DFT results

Within r²SCAN, Sr6PdAu2N (strontium palladium gold nitride) in P21/c, monoclinic is found to have a plasma frequency of 1.85 eV, a rms Fermi velocity of 2.54 ×10⁵ m/s, a resistivity times mean free path of 39.3 ×10⁻¹⁶ Ω m², a lowest plasma frequency of 1.61 eV, a highest plasma frequency of 1.98 eV and a resistivity times mean free path along best axis of 33.4 ×10⁻¹⁶ Ω m².

Within r2SCAN+rVV10 shifted to the HSE06 gap, Rb3LaY2S6 (rubidium lanthanum yttrium sulfide) in C2/m, monoclinic is found to have an onset of direct absorption at 1 per μm of 3.78 eV, a theoretical onset above band gap of 0.45 eV, an onset of direct absorption at 10 per μm of 3.92 eV, a direct absorption at 589 nm of 0.00 per μm and an efficiency of an ideal solar cell 0.5 μm thick by direct absorption of 0.4 %.